DFT results

With rVV10, we obtain for Ge substituting for Bi in BiSbTe3 (R3m) (1 in 7) a cell parameter a of 4.411 angstrom, a c lattice constant of 31.07 angstrom, a mean dopant-site bond length (CN = 6) of 3.122 angstrom and a relative change in volume per atom of -1.530 %.